Calculated properties

DFT (r2SCAN) predicts that Pd8InSi2 (C2/m) has an ωp of 4.60 eV, an rms band velocity at the Fermi level of 5.89 ×10⁵ m/s, a bulk resistivity × electron mean free path of 14.6 ×10⁻¹⁶ Ω m², a lowest Drude plasma frequency of 4.35 eV, a ħω_p (max) of 4.90 eV and a ρ × λ (best axis) of 12.9 ×10⁻¹⁶ Ω m².
r²SCAN+rVV10 predicts that Tl2SnSeS (P21/m) has a hole effective mass at 6° from the normal to the ab plane of 0.14 m₀, a b-axis hole mass mh,b of 0.20 m₀ and a m* of holes at 6° from the a-axis of 0.65 m₀.
r²SCAN+U gives Cu2Fe3O24P6Te (P1, No. 1) a formation energy of -1.98 eV per atom.
DFT (r2SCAN) predicts that Nb2Cr4Si5 (Ibam) has a C44 of 118 GPa, a C55 of 114 GPa and a C66 of 139 GPa.
DFT (r2SCAN) predicts that Ag6As2Sr (P4/mmm, No. 123) has a minimum Ag–As interatomic distance of 2.70 Å, a closest Ag–Ag contact distance of 2.89 Å and a minimum Sr–As interatomic distance of 3.31 Å.
DFT (r2SCAN) predicts that L21 AlFe2Nb has a calculated band gap of 0.60 eV.
hybrid DFT (HSE06) gives Sr2CuTaO6 (Fm-3m) a calculated smallest direct band-gap energy Eg,dir of 2.54 eV and a calculated fundamental gap including spin–orbit effects of 2.43 eV.
r²SCAN+rVV10 gives BaInN (C2/m, No. 12) a cell volume per atom of 26.5 Å³/atom.
DFT (r2SCAN) gives Cr3Ir2Rh (Imma, No. 74) an ωp of 4.56 eV, an rms band velocity at the Fermi level of 3.09 ×10⁵ m/s, a bulk resistivity × electron mean free path of 8.26 ×10⁻¹⁶ Ω m², a lowest Drude plasma frequency of 4.33 eV, a ħω_p (max) of 4.70 eV and a ρ × λ (best axis) of 7.73 ×10⁻¹⁶ Ω m².
DFT (r2SCAN) gives Ge3Li3P7 (P21/m, No. 11) an effective mass of electrons of 0.38 m₀.
hybrid DFT (HSE06) predicts that Br6CsHoPb (P312, No. 149) (remark: 4f levels left out) has a calculated band gap of 4.89 eV.
DFT (r2SCAN) predicts that Hf3IrGa3 (Cmcm) has a mean Bader atomic volume of hafnium of 15.3 Å3, a mean Bader atomic volume of iridium of 23.7 Å3 and a mean Bader atomic volume of gallium of 17.8 Å3.
DFT (r2SCAN) predicts that Ag4EuIn8 (I4/mmm, No. 139) has a d ln M/d ln V of 0.00 and a bulk modulus B of 59.9 GPa.
DFT (r2SCAN) gives In12Ga3Sn (Pmmm) a Re(ε) at 633 nm of -44 and an absorptive part ε2 of the complex permittivity for 633 nm light of 19.
DFT (r2SCAN) predicts that IrSn8Sr2 (P4/mmm, No. 123) has a formation energy of -0.32 eV per atom.
DFT (r2SCAN) gives scandium sesquisulfide (Fddd, No. 70) an effective mass of electrons along the crystallographic b axis of 0.43 m₀, an electron effective mass along [100] of 0.55 m₀ and an effective mass of electrons along the crystallographic c axis of 0.65 m₀.
DFT (r2SCAN) predicts that Zr2FePtBi2 (I-42d) has a calculated smallest direct band-gap energy Eg,dir of 1.04 eV and a calculated fundamental gap including spin–orbit effects of 0.93 eV.
DFT (r2SCAN) predicts that ordered PdSn0.75Ge0.25 (Pm, No. 6) has a Re(ε) at 633 nm of -4.1 and an absorptive part ε2 of the complex permittivity for 633 nm light of 25.
DFT (r2SCAN) gives Co2CrTi3 (Cmmm, No. 65) a Ti 3d partial density of states at the Fermi level per eV per Ti atom of 0.66, a Cr 3d partial density of states at the Fermi level per eV per Cr atom of 1.10 and a Co 3d partial density of states at the Fermi level per eV per Co atom of 0.34.
DFT (r2SCAN) gives double perovskite Ba2CaO6Te a Vzz(Ba) of 0.00 ×10²¹ V/m², a Vzz(Ca) of 0.00 ×10²¹ V/m², a Vzz(Te) of 0.00 ×10²¹ V/m², a Vzz(O) of 9.60 ×10²¹ V/m², an O-site field-gradient asymmetry parameter of 0.00 and an absolute value of the nuclear quadrupole coupling constant of oxygen of 5.94 MHz.
DFT (r2SCAN) gives Pd8SeZn2 (Immm, No. 71) a mean Bader atomic volume of palladium of 16.3 Å3, a mean Bader atomic volume of zinc of 11.4 Å3 and a mean Bader atomic volume of selenium of 15.0 Å3.
DFT (r2SCAN) predicts that Y2IrCu2 (C2/m) has a DOS at the Fermi level of 0.49 per eV per atom.
DFT (r2SCAN) gives HMg2P (R-3m, No. 166) a formation energy of -0.55 eV per atom.
DFT (r2SCAN) gives BBr2O3RbZn2 (R32, No. 155) a mean Bader atomic volume of rubidium of 29.6 Å3, a mean Bader atomic volume of zinc of 11.7 Å3, a mean Bader atomic volume of boron of 1.7 Å3, a mean Bader atomic volume of oxygen of 16.8 Å3 and a mean Bader atomic volume of bromine of 45.7 Å3.